Calculated properties

## Sr₂RhCu₃ intermetallic in Fmmm, no. 69
r²SCAN results
volume: 21.9 Å³ per atom